DFT results

Within DFT (PBEsol), Sr-doped polar orthorhombic Hf0.5Zr0.5O2 (Pca2₁) with Sr on 3.12% of cation sites and charge-compensating vacancies on 1.56% of O sites (εxx = εyy = -1% referred to the polar phase's (111) plane, this phase's own lowest-energy orientation, one SQS realization, Zr16Hf15SrO63) (remark: not checked against measurements) is found to have a shortest edge of the pseudocubic cell of 5.025 Å, a middle edge of the pseudocubic cell of 5.064 Å and a longest edge of the pseudocubic cell of 5.229 Å.

gaseous Mn(NH2)(CO)3⁺ (sextet, cation of: amidotricarbonylmanganese) was studied in r²SCAN-D4//ωB97X-D3(BJ) (remark: a ground state's spin is unsure), where its electronic energy of the quartet relative to the sextet equals -0.14 eV.

An O atom (bonded to 1 In and 2 Ga; 3.01 Å from the defect) at an O vacancy (charge +2; the missing O was bonded to 1 In, 1 Ga and 1 Zn; nearest metals Zn at 2.3 Å, In at 2.4 Å, Ga at 2.6 Å, In at 3.0 Å and In at 3.2 Å) in amorphous multicomponent oxide with In, Ga and Zn cations in a mole ratio of 2:3:1 was studied in LAK on r²SCAN geometries (remark: such values missed their lab check; a learned potential made the glass; includes a lasting rearrangement of the glass), where its quadrupole coupling C_Q of ¹⁷O equals 4.54 MHz.

Within TASK, oxygen vacancy with incorporated chlorine near the interface between amorphous HfO2 and the amorphous SiO2 beneath it (5.5 angstroms inside the HfO2 (amorphous) from interface 1) (remark: one site in one model; a metastable level in HSE06; the glass itself may hold the carrier; includes a wider rearrangement of the stack; the same calculation in HSE06 missed its lab check) is found to have a transition level above valence band of amorphous HfO2 (+3/+2) of 0.00 eV.

the reaction Zr(cyclo[CCHCHCHCH])Cl3* → ZrCl3* + cyclo[CCHCHCHCH]* on Si-terminated ZrSi2(021) (axes c < a < b) was studied in rev-vdW-DF2 (remark: this method missed its lab check; close to its periodic image, so may depend on the cell's size; DFT didn't follow the whole path), where its activation barrier from the adsorbed reactant equals 0.84 eV.

Within PBEsol on HSE06 geometries, Ag at the Mg position in MgO (magnesium oxide) in No. 225 (charge 0, spin 1/2, about D4h symmetry, nucleus: Mg with 6 O at 2.09 to 2.13 Å, 2.99 Å from the atom with the most spin, mean of 8 alike) is found to have a quadrupole coupling eQVzz/h of ²⁵Mg of 1.58 MHz and a net spin on the atom (in its Voronoi cell) of -0.002 electrons.

gaseous GeCl3(hfac)⁻ (doublet, anion of: trichloro(hexafluoroacetylacetonato)germane) was studied in ωB97X-D3(BJ), where its smallest Cl-Ge-O angle equals 85 degrees, its largest Cl-Ge-O angle equals 176 degrees and its O-Ge-O angle equals 91 degrees.

A W interstitial defect in monoclinic hafnium oxide in No. 14 (net magnetization 0 μB (q = +4), 1 μB (q = +3)) was studied in HSE06 hybrid DFT (remark: the spin is unsure; an unsure charge correction), where its mass-weighted displacement ΔQ between the charge states (+4/+3) equals 2.39 amu^½ Å and its largest displacement of an atom between the charge states (+4/+3) equals 0.14 Å.

Within LAK with a full core hole on r²SCAN geometries, an O atom (neighbours Zn at 1.96 Å (which has 4 O), Zn at 1.99 Å (4 O), In at 2.20 Å (5 O), In at 2.26 Å (6 O)) in a-InZnO (In:Zn = 1:2) (quenched, defect-free, sample ID 2, 1 eV broadening applied, energy calibrant: measured ZnO peak) (remark: not checked against measurements; a learned potential made the glass) is found to have a peak cross-section of the O K-edge absorption (1st of 3 peaks) of 0.94 Mb, a peak cross-section of the O K-edge absorption (2nd of 3 peaks) of 0.54 Mb and a peak cross-section of the O K-edge absorption (3rd of 3 peaks) of 0.40 Mb.

Within r²SCAN-D4//ωB97X-D3(BJ), the reaction RuOF4 + CH3CH(CH3)OH → RuO(CH3CH(CH3)O)F3 + HF in the gas phase (remark: the same calculation in ωB97M-V missed its lab check on transition metals' reaction enthalpies) is found to have a reaction enthalpy at 298 K of -58.6 kJ/mol.

Within r2SCAN meta-GGA, an O atom (bonded to 1 Ga and 2 Zn; 3.47 Å from the defect) at interstitial H (charge -1; as H on metal; nearest metals Zn at 1.6 Å, Zn at 1.7 Å, Ga at 2.5 Å, Zn at 2.9 Å and Zn at 2.9 Å) in amorphous Ga-Zn oxide (Ga:Zn = 1:2) (remark: such values missed their lab check; a learned potential made the glass; usually not the lowest form at this charge; includes a lasting rearrangement of the glass) is found to have a quadrupole coupling C_Q of ¹⁷O of 4.77 MHz and a field-gradient asymmetry η of 0.40.

Within r²SCAN+rVV10, the etch step *GaCl2 + Cl2(g) → *GaCl2-Cl + Cl (on 1 N), where Cl is shared with Ga (Cl2 splitting its Cl-Cl bond; once the site has reacted with 2 Cl2) on clean GaN(10-10) (A_cell = 0.99 nm²) (remark: the reference surface relaxed to a lower form; the saddle covers only a later part of the step; the site starts with other ligands than the equation's; charges from the smooth valence density) is found to have a total Bader charge of the atoms that came from the gas (at the transition state) of -0.59 e.

Within RPBE//r²SCAN+rVV10, the reaction 1/2 O2(g) → O(surface) on Ir(111) + 11.8 O/nm² (adsorbed on the bare surface) (0.76 nm² slab cell) (remark: r2SCAN+rVV10 missed its lab check; a rebuilt layer, which a real surface needn't reach) is found to have a mean reaction energy (from zero up to this coverage) of -0.95 eV and a mean reaction energy (from 7.9 per nm² up to this coverage) of -0.44 eV.

a shorted metal-ferroelectric-metal structure of Pca2_1 Hf0.5Zr0.5O2(001) with Ti-terminated TiN(111) as top and bottom electrodes (8 cation planes thick, ordered alloy, rock-salt TiN strained to fit the film, single domain, polarization counted from cubic fluorite, with Sn in place of all the outermost cations at its top interface, polarized away from the top interface, at the interface that the polarization points away from) was studied in r²SCAN+rVV10 (remark: not checked against measurements; an interface reacted; the film became distorted at an interface; the film reconstructed here), where its areal density of contacts from the film's O to the electrode's Ti equals 22.7 per nm², its shortest length of contacts from the film's O to the electrode's Ti equals 1.93 Å, its mean length of contacts from the film's O to the electrode's Ti equals 2.03 Å, its areal density of contacts from the film's Sn to the electrode's Ti equals 18.9 per nm², its shortest length of contacts from the film's Sn to the electrode's Ti equals 2.96 Å and its mean length of contacts from the film's Sn to the electrode's Ti equals 3.20 Å.

the transfer of one hydrogen atom from CH3OH* to the surface, leaving CH3O*, on Ru(10-15) initially covered with 1.8 EtCp groups/nm² (slab cell with a surface area of 1.69 nm²) was studied in harmonic transition-state theory on rev-vdW-DF2 (remark: this method missed its lab check on clean surfaces' barriers), where its log10 of the forward rate constant in s⁻¹ (200 °C) equals 9.6, its log10 of the forward rate constant in s⁻¹ (300 °C) equals 10.2, its log10 of the forward rate constant in s⁻¹ (400 °C) equals 10.6 and its log10 of the backward rate constant in s⁻¹ (300 °C, per site at unit coverages) equals 0.0.

B on Si's site next to N on O's site in Si2N2O in Cmc21 (charge +1, spin 1/2, about C1 symmetry, nucleus: N with 1 N at 1.53 Å and 3 Si at 1.77 to 1.83 Å, 1.53 Å from the atom with the most spin) was studied in HSE06 hybrid DFT, where its isotropic ¹⁴N hyperfine coupling a equals -2.38 MHz, its axial ¹⁴N hyperfine coupling b (A∥ = a + 2b) equals 3.74 MHz, its quadrupole coupling eQVzz/h of ¹⁴N equals 3.68 MHz, its field-gradient asymmetry η equals 0.47, its net spin on the atom (in its Voronoi cell) equals 0.048 electrons and its net p spin on the atom (in its PAW sphere) equals 0.023 electrons.

Within HISS, interstitial O2 in amorphous In-Zn-O (In:Zn = 1:1) (relative to O2 in the gas phase, for EF at the conduction band minimum) (remark: a learned potential made the glass; not checked against measurements, and a related check on crystals missed; without dispersion) is found to have a standard deviation over sites beside voids of the formation energy (charge 0) of 0.43 eV.

The band of the symmetric Mo-O stretch of O bonded to Mo and two Zr (mixed with the skeletal bend at Zr bonded to seven O; skeletal bend at Zr bonded to six O; one mode per cell) at the reacting site after the step O-H* + MoO2Cl2 → O-MoO2Cl* + HCl on hydroxylated m-ZrO2(001) surface at a bridging OH coverage of 7.5 nm⁻² (1.1 nm² per periodic cell) was studied in rev-vdW-DF2 (remark: not checked against measurements; the product may have lower forms; less sure, as it couples to atoms that were held), where its infrared intensity (per cell, field normal to the surface) equals 87 km/mol.

Within RPBE, interphase-boundary diffusion of H along coincidence-matched Mo(110)/Ti-terminated TiN(111) (periodic interface cell with 14:13 surface cells, 0.8° between the lattices, TiN strain 0.2% × -2.7%) (remark: the same calculation in r2SCAN missed its lab check; an idealized interface) is found to have an activation energy including any defect formation (along [-111]) of 0.59 eV, an activation energy including any defect formation (along [1-12]) of 0.59 eV, an activation energy in the easiest direction minus the bulk's of 0.44 eV and an activation energy in the easiest direction minus the bulk's, plus the segregation energy of -0.53 eV.

Within r²SCAN+rVV10, the ligand transfer F* + AlCl(CH3)2 → Cl* + AlF(CH3)2, which hands Cl to a top Sc atom (originally bonded to 5 F; already with 2 Cl in place of as many F) on ScF3(100) at its fivefold site (1.62 nm² cell) (remark: other bonds change too) is found to have a Bader charge of the reacting Sc atom at the transition state of 2.21 e, a Bader charge of the reacting F atom at the transition state of -0.85 e, a Bader charge of the reacting Al atom at the transition state of 2.44 e and a Bader charge of the reacting Cl atom at the transition state of -0.74 e.

A free-standing 1.87 nm thick (110) film of TaN in Fm-3m (12 atomic layers, 300 K, current along [001]) was studied in r2SCAN meta-GGA (remark: not checked against measurements; magnetic here, unlike the bulk, perhaps spuriously), where its ballistic conductance per width equals 14.6 G₀/nm, its ballistic conductance per cross-sectional area equals 0.606 ×10¹⁵ S/m², its ratio to the bulk's ballistic conductance per area equals 0.408, its ratio to the bulk's conductivity (at the same constant relaxation time) equals 0.196 and its share of the ballistic conductance in the majority spin channel equals 49 %.

an adlayer of NiCp on Al-terminated NiAl(100) (slab cell with a surface area of 1.49 nm²) was studied in optB88-vdW//rev-vdW-DF2 (remark: not checked against measurements; a forced packing, past saturation), where its mean formation energy per adsorbate (5.4 per nm², against Ni(s), CH4(g) and H2(g)) equals 5.06 eV.

Within r²SCAN ΔSCF on r²SCAN+rVV10 geometries, a surface Si atom (bonded to 3 Ge, and to N of the adsorbate; 0.4 Å below the adsorbate-free surface's top heavy atom) beside reacted Sn(NMe2)4 (split into C6H18N3Sn (on Ge and Si) and C2H6N (on Si)) on Si0.5Ge0.5(100)-p(2×2) (clean, asymmetric-dimer model) (coverage = 0.82/nm2) (remark: its lab check passed, but had no case like this; one random arrangement of the alloy; other products may be lower) is found to have a core-level Si 2p3/2 binding energy (from the vacuum level of the adsorbate-free surface, calibrated to one measured line) of 104.72 eV, a core-level Si 2p3/2 binding-energy shift (relative to the substrate's own line) of 0.51 eV, an initial-state part of the Si 2p3/2 shift (relative to the substrate's own line) of 0.28 eV and a final-state (screening) part of the Si 2p3/2 shift (relative to the substrate's own line) of 0.23 eV.

Within TASK, an Al vacancy near the interface of pseudomorphic Al0.5Ga0.5N on GaN(0001) (GaN (000-1) N-face against Al0.5Ga0.5N, interface 2, 6.0 Å into Al0.5Ga0.5N, site bonded to 4 N) (remark: one site in one model; a metastable level in HSE06; the defect moves or rebonds away from this site; not converged with the cell's size; the same calculation in HSE06 missed its lab check) is found to have a transition level above valence band of GaN (+3/+2) of 0.36 eV.